beta-Si3N4 (P63/m), Re on Si's site, charge +2, spin 1/2, about Cs symmetry, nucleus: N with 2 Si at 1.78 to 1.80 Å and 1 Re at 1.84 Å, 1.84 Å from the atom with the most spin, mean of 2 alike by r2SCAN on HSE06 geometries => ¹⁴N NQCC 0.70 MHz, net spin within the atom's Voronoi cell 0.023 electrons